Calculated properties

DFT-PBE gives ordered In2Hf0.5Zr0.5SiO7 (Cm) (remark: doubtful) a directionally averaged hole effective mass (harmonic mean) of 3.295 m_0.